Calculated properties

LiMnN [P4/nmm, No. 129] / DFT-r2SCAN / mean atomic volume: 10.2 Å3/atom